Computed values

Compound & Symmetry & Theory & Result \\
\hline
Sr$_{2}$BN$_{2}$I & P6$_{3}$/mmc & r2SCAN+rVV10 & cohesive energy 5.05 eV/atom \\
VFeCoBe & R-3m & r2SCAN & cohesive energy 4.65 eV/atom; states at Fermi level 0.015 per eV per atom \\
RbAlF$_{4}$ & Cmcm & r2SCAN+rVV10 & cohesive energy 4.95 eV/atom \\
Ti$_{2}$MnAu$_{2}$ & I4/mmm & r2SCAN & cohesive energy 4.22 eV/atom \\